{"formula": "InGaZnO4 (amorphous, low density, 5.24 g/cm³)", "case": "O atom (bonded to 2 In and 1 Ga; 3.74 Å from the defect) at an O vacancy (charge +2; the missing O was bonded to 2 Ga and 1 Zn; nearest metals Zn at 1.7 Å, Ga at 2.6 Å, Ga at 2.8 Å, Ga at 3.6 Å and Ga at 3.7 Å)", "xc": "r²SCAN", "remark": "such values missed their lab check; a learned potential made the glass; includes a lasting rearrangement of the glass", "quadrupole coupling C_Q of ¹⁷O [MHz]": 5.19, "field-gradient asymmetry η": 0.15}
{"formula": "a-InZnO (In:Zn = 1:2)", "case": "O atom (bonded to 1 In and 3 Zn; 2.55 Å from the defect) at interstitial H (charge -1; as H on metal; nearest metals Zn at 1.7 Å, Zn at 1.7 Å, Zn at 1.8 Å, Zn at 2.8 Å and In at 3.2 Å)", "xc": "LAK on r²SCAN geometries", "remark": "such values missed their lab check; a learned potential made the glass; it may ionize in a larger cell; usually not the lowest form at this charge", "quadrupole coupling C_Q of ¹⁷O [MHz]": 1.22}
{"formula": "amorphous In-Ga-Zn oxide (In:Ga:Zn = 5:1:3)", "case": "O atom (bonded to 2 In and 2 Zn; 2.59 Å from the defect) at interstitial H (charge -1; as H on metal; nearest metals In at 1.8 Å, In at 2.1 Å, Zn at 2.3 Å, In at 3.2 Å and In at 3.3 Å)", "xc": "LAK on r²SCAN geometries", "remark": "such values missed their lab check; a learned potential made the glass; usually not the lowest form at this charge; includes a lasting rearrangement of the glass; the sign means little, as η is near 1", "quadrupole coupling C_Q of ¹⁷O [MHz]": 1.14}
{"formula": "a-InGaZnO (In:Ga:Zn = 3:1:2)", "case": "O atom (bonded to 2 In and 1 Ga; 2.90 Å from the defect) at an O vacancy holding two H (charge 0; as two H on metals; the missing O was bonded to 4 In; nearest metals In at 1.9 Å, In at 2.2 Å, In at 2.4 Å, In at 2.4 Å and Ga at 3.4 Å)", "xc": "r²SCAN", "remark": "such values missed their lab check; a learned potential made the glass", "quadrupole coupling C_Q of ¹⁷O [MHz]": 5.14, "field-gradient asymmetry η": 0.58}
{"formula": "a-InGaZnO (In:Ga:Zn = 2:1:1)", "case": "O atom (bonded to 1 In and 3 Zn; to 1 In and 4 Zn without the defect; 3.70 Å from the defect) at interstitial H (charge -1; as a hydroxyl; nearest metals In at 2.5 Å, Zn at 2.6 Å, Ga at 2.6 Å, In at 2.6 Å and In at 3.0 Å)", "xc": "HSE06 on r²SCAN geometries", "remark": "such values missed their lab check; a learned potential made the glass; it may ionize in a larger cell; metals trap two of the electrons, and in HSE06 such forms are almost never as stable as charge +1; includes a lasting rearrangement of the glass", "quadrupole coupling C_Q of ¹⁷O [MHz]": 2.08}
{"formula": "a-InGaZnO (In:Ga:Zn = 3:1:1)", "case": "O atom (bonded to 2 In, 1 Ga and 1 Zn; 3.49 Å from the defect) at an O vacancy holding two H (charge +2; as one H on metal and a hydroxyl; the missing O was bonded to 3 In; nearest metals In at 1.8 Å, In at 2.5 Å, In at 2.7 Å, Zn at 3.3 Å and In at 3.5 Å)", "xc": "HSE06 on r²SCAN geometries", "remark": "such values missed their lab check; a learned potential made the glass; the sign means little, as η is near 1", "quadrupole coupling C_Q of ¹⁷O [MHz]": 2.48}
{"formula": "a-InGaZnO (In:Ga:Zn = 1:3:6)", "case": "O atom (bonded to 1 In, 2 Ga and 1 Zn; 2.91 Å from the defect) at an O vacancy (charge +2; the missing O was bonded to 1 In and 2 Zn; nearest metals In at 2.1 Å, Zn at 2.3 Å, Zn at 3.0 Å, Ga at 3.3 Å and Zn at 3.4 Å)", "xc": "LAK on r²SCAN geometries", "remark": "such values missed their lab check; a learned potential made the glass", "quadrupole coupling C_Q of ¹⁷O [MHz]": 2.05}
{"formula": "a-InGaO (In:Ga = 1:5)", "case": "O atom (bonded to 4 Ga; to 3 Ga without the defect; 3.63 Å from the defect) at interstitial H (charge -1; as H on metal; nearest metals Ga at 1.7 Å, Ga at 1.8 Å, Ga at 2.3 Å, Ga at 2.8 Å and In at 3.3 Å)", "xc": "HSE06 on r²SCAN geometries", "remark": "such values missed their lab check; a learned potential made the glass; usually not the lowest form at this charge", "quadrupole coupling C_Q of ¹⁷O [MHz]": 2.21}
{"formula": "amorphous In-Ga-Zn oxide (In:Ga:Zn = 4:2:3)", "case": "O atom (bonded to 2 In and 2 Ga at 1.92 to 2.39 Å), defect-free, quenched sample 4", "xc": "HSE06 on r²SCAN geometries", "remark": "such values missed their lab check; a learned potential made the glass", "quadrupole coupling C_Q of ¹⁷O [MHz]": 2.46}
{"formula": "a-GaZnO (Ga:Zn = 1:5)", "case": "O atom (bonded to 4 Zn; 3.38 Å from the defect) at interstitial H (charge +1; as a hydroxyl; nearest metals Ga at 2.3 Å, Zn at 2.6 Å, Ga at 2.7 Å, Zn at 2.9 Å and Zn at 3.1 Å)", "xc": "HSE06 on r²SCAN geometries", "remark": "such values missed their lab check; a learned potential made the glass", "quadrupole coupling C_Q of ¹⁷O [MHz]": -1.58}
{"formula": "a-InGaZnO (In:Ga:Zn = 2:2:1)", "case": "O atom (bonded to 1 In and 2 Ga at 1.82 to 2.25 Å), defect-free, melt-quenched sample 4", "xc": "LAK on r²SCAN geometries", "remark": "such values missed their lab check; a learned potential made the glass", "quadrupole coupling C_Q of ¹⁷O [MHz]": 5.57}
{"formula": "a-InGaO (In:Ga = 1:1)", "case": "O atom (bonded to 2 In and 1 Ga; to 3 In and 1 Ga without the defect; 2.76 Å from the defect) at an O vacancy (charge 0; the missing O was bonded to 2 In and 1 Ga; nearest metals In at 1.6 Å, In at 1.8 Å, Ga at 2.2 Å, Ga at 3.6 Å and Ga at 3.7 Å)", "xc": "r²SCAN", "remark": "such values missed their lab check; a learned potential made the glass", "quadrupole coupling C_Q of ¹⁷O [MHz]": 4.85, "field-gradient asymmetry η": 0.63}
{"formula": "amorphous In-Ga-Zn oxide (In:Ga:Zn = 2:3:1)", "case": "O atom (neighbours Ga at 1.94 Å (which has 5 O), Ga at 1.95 Å (5 O), Ga at 2.15 Å (5 O), In at 2.18 Å (5 O); 2.49 Å from the defect) at an O vacancy (charge 0; the missing O was bonded to 1 In and 2 Ga; nearest metals Ga at 1.5 Å, Ga at 1.5 Å, In at 2.3 Å, Ga at 2.7 Å and Ga at 3.5 Å)", "xc": "HSE06 on r²SCAN geometries", "remark": "such values missed their lab check; a learned potential made the glass", "quadrupole coupling C_Q of ¹⁷O [MHz]": 3.98, "field-gradient asymmetry η": 0.42}
{"formula": "a-InZnO (In:Zn = 1:3)", "case": "O atom (bonded to 2 In and 2 Zn; 3.33 Å from the defect) at an O vacancy holding one H (charge -1; as H on metal; the missing O was bonded to 4 Zn; nearest metals Zn at 1.3 Å, Zn at 1.7 Å, Zn at 1.7 Å, Zn at 2.8 Å and In at 3.3 Å)", "xc": "r²SCAN", "remark": "such values missed their lab check; a learned potential made the glass; it may ionize in a larger cell; metals trap two of the electrons, and in HSE06 such forms are almost never as stable as charge +1; includes a lasting rearrangement of the glass", "quadrupole coupling C_Q of ¹⁷O [MHz]": 1.99, "field-gradient asymmetry η": 0.68}
{"formula": "a-InGaZnO (In:Ga:Zn = 4:1:1)", "case": "O atom (neighbours In at 2.11 Å (which has 5 O), In at 2.12 Å (5 O), In at 2.13 Å (6 O), Zn at 2.15 Å (4 O); 2.58 Å from the defect) at an O vacancy holding one H (charge +1; as H on metal; the missing O was bonded to 3 In and 1 Zn; nearest metals Zn at 1.9 Å, In at 2.1 Å, In at 2.2 Å, In at 2.4 Å and In at 3.6 Å)", "xc": "r²SCAN", "remark": "such values missed their lab check; a learned potential made the glass", "quadrupole coupling C_Q of ¹⁷O [MHz]": 3.00, "field-gradient asymmetry η": 0.58}
{"formula": "a-InGaZnO (In:Ga:Zn = 5:1:6)", "case": "O atom (bonded to 3 In and 1 Zn; 3.23 Å from the defect) at an O vacancy holding one H (charge -1; as H on metal; the missing O was bonded to 2 In and 2 Zn; nearest metals Zn at 1.9 Å, In at 2.1 Å, In at 2.1 Å, Zn at 2.5 Å and In at 3.2 Å)", "xc": "HSE06 on r²SCAN geometries", "remark": "such values missed their lab check; a learned potential made the glass; it may ionize in a larger cell; metals trap two of the electrons, and in HSE06 such forms are almost never as stable as charge +1", "quadrupole coupling C_Q of ¹⁷O [MHz]": -2.56}